DFT results

amorphous HfO2 with 6.7 OH per nm², reaction O-H* + butanal → O-(butanal·H)*, 1.19 nm² cell
functional: rev-vdW-DF2//r²SCAN+rVV10
remark: r2SCAN+rVV10 missed its lab check on barriers; one patch of a glass that a learned potential made; other bonds change too
reaction barrier from the adsorbed state: 0.60 eV
ETS relative to the separated reactants: -0.41 eV

α-cristobalite SiO2(101) with 4.9 single silanols per nm², etch step (*O)Si(OH)3 + H2O(g) → *OH + Si(OH)4(g) (H2O breaking the last Si-O back bond; once the site has reacted with 2 H2O), 1.63 nm² cell
functional: RPBE//r²SCAN+rVV10
remark: r2SCAN+rVV10 missed its lab check on barriers; a higher saddle may lie on the way
activation energy Ea with respect to the adsorbed reactant state: 1.66 eV
TS energy relative to isolated reactants: 1.25 eV
reverse activation barrier with respect to the adsorbed final state: 1.49 eV

(2×1)-reconstructed Si(100) carrying one H on every dimer atom, etch step (*Si)2(*SiH)SiH + HF(g) + H2O(g) → (*Si)2(*SiH)SiF + H2(g) + H2O(g) (HF replacing H, with H2O as the proton's relay), lateral cell area of 1.18 nm²
functional: RPBE//r²SCAN+rVV10
remark: r2SCAN+rVV10 missed its lab check on barriers
energy barrier from the adsorbed state: 1.04 eV
transition state energy with respect to the separated reactants: 1.10 eV
reverse barrier height referenced to the adsorbed products: 1.88 eV
highest overall barrier between any state and a later state, with the desorption step counted: 1.10 eV

β-Si3N4(0001) with 6.0 NH2 and 6.0 NH per nm², etch step (*N)2(*NH)Si(SH) + H2O(g) → (*N)2(*NH)Si(OH) + H2S(g) (H2O replacing SH), 1.50 nm² cell
functional: RPBE//r²SCAN+rVV10
remark: r2SCAN+rVV10 missed its lab check on barriers; a higher saddle may lie on the way
activation energy Ea with respect to the adsorbed reactant state: 2.10 eV
TS energy relative to isolated reactants: 1.96 eV
reverse activation barrier with respect to the adsorbed final state: 2.68 eV

Ge(100)-2×1:H, with a single H on every dimer atom, reaction Ge-H* + SiH3Me → Ge-SiH2Me* + H2 (SiH3Me = methylsilane), lateral cell area: 1.28 nm²
functional: r²SCAN+rVV10
remark: this method missed its lab check on barriers; other bonds change too
reaction barrier from the adsorbed state: 1.72 eV
ETS relative to the separated reactants: 1.46 eV

unmodified α-Al2O3(0001) surface, etch step CF4(g) → CF2 (on 1 O) + 2 F (each on 1 Al) (CF4 breaking its C-F bond), lateral cell area of 1.37 nm²
functional: r²SCAN+rVV10
remark: not checked against measurements
energy barrier from the adsorbed state: 1.69 eV
transition state energy with respect to the separated reactants: 1.23 eV
reverse barrier: 3.75 eV
overall barrier (largest rise from any state to a later one): 1.69 eV

clean copper (111) surface, reaction HfCp(NMe2)3 → Hf(C5H5)(NMe2)2* + NMe2* (HfCp(NMe2)3 = (cyclopentadienyl)tris(dimethylamido)hafnium), lateral cell area: 0.88 nm²
functional: optB88-vdW//r²SCAN+rVV10
remark: r2SCAN+rVV10 missed its lab check on barriers; crowded by its periodic images
reaction barrier from the adsorbed state: 0.61 eV
ETS relative to the separated reactants: -0.40 eV

clean tungsten (110) surface, reaction Hf(OtBu)4 → Hf(OtBu)3* + OtBu* (Hf(OtBu)4 = tetrakis(tert-butoxo)hafnium), lateral cell area: 1.48 nm²
functional: rev-vdW-DF2//r²SCAN+rVV10
remark: r2SCAN+rVV10 missed its lab check on barriers; crowded by its periodic images
reaction barrier from the adsorbed state: 0.45 eV
ETS relative to the separated reactants: -2.24 eV

amorphous Hf2Si2O5N2, reaction Hf-N + H2O → Hf-OH + H-N of one molecule with one Hf-N bond, at one 2.08 Å bond picked for a low transition state and for a low product, with the attacked Hf bonded to 3 N and 2 O, and the leaving N to 1 Si and 2 Hf at angles of 97° and 117° to the bond
functional: rev-vdW-DF2 on r²SCAN+rVV10 geometries
remark: barely checked against measurements; a learned potential made the glass; other bonds change too; probably about 0.2 eV too low, to judge by coupled cluster on molecules; the search is unsure in glasses with a metal; includes the molecule's move from another atom, where it may react more easily; the attacked bond doesn't fully break
activation energy relative to the molecule's lowest-energy state next to the bond: 0.12 eV

TiN (100), bare, reaction Ru(PhEt)(Et-chd) → Ru(PhEt)* + Et-chd* (Ru(PhEt)(Et-chd) = (1-ethyl-1,4-cyclohexadiene)(ethylbenzene)ruthenium) at a full inhibitor layer of aniline (bound by aniline → C6H6N* + ½ H2; 4.5 per nm²), less one molecule per cell,, lateral cell area: 1.78 nm²
functional: optB88-vdW//r²SCAN+rVV10
remark: not checked against measurements; a higher saddle may lie on the way; from a constrained structure, not a true saddle; its electronic state is in doubt
reaction barrier from the adsorbed state: 2.57 eV

rebonded SB step model of otherwise clean Si(001)-(2 × 1), reaction Br* + H* → HBr(g) (recombinative desorption) at two neighbouring rebonded atoms at a step's foot (Ge-Br and Ge-H), 4.73 nm² slab cell
functional: r²SCAN+rVV10
remark: this method missed its lab check on barriers; a structure isn't fully relaxed; no saddle was found; the steps were kept buckled, though a level form with spins is lower in some methods
activation energy Ea: 2.31 eV

adsorbate-free Ru(0001), reaction MoCl3* → MoCl2* + Cl* (further dissociation; following MoCl5 → MoCl4* + Cl* and then MoCl4* → MoCl3* + Cl*; the grafted Mo is bonded to four Ru of the surface), 1.01 nm² slab cell
functional: r²SCAN+rVV10
remark: not checked against measurements; other bonds change too
forward barrier from the beginning of the reaction path: 0.03 eV
reverse barrier: 0.93 eV

AlN(0001), with three F for every four top Al atoms, etch step *AlF2 + HCl(g) → *AlF2-Cl + H (on 1 N) (HCl splitting its H-Cl bond), lateral cell area of 1.00 nm²
functional: rev-vdW-DF2//r²SCAN+rVV10
remark: not checked against measurements; a higher saddle may lie on the way; a lower path may exist; the polar slab has an unscreened field; the saddle covers only a later part of the step
energy barrier from the adsorbed state: 1.35 eV
transition state energy with respect to the separated reactants: 0.27 eV

otherwise clean GaN(10-10), with one In atom in the nearest like top site that isn't bonded to the site, reaction H* + H* → H2(g) (recombinative desorption) at two bonded surface atoms (Ga-H and N-H), 1.32 nm² slab cell
functional: r²SCAN+rVV10
remark: this method missed its lab check on barriers
activation energy Ea: 2.47 eV
Eb,rev referenced to the adsorbed products: 0.70 eV